Calculated properties

DFT-r2SCAN predicts that titanium tantalum carbide (Ti3Ta2C4) (P-3m1, No. 164) has an atomic volume of 11.4 Å^3/atom.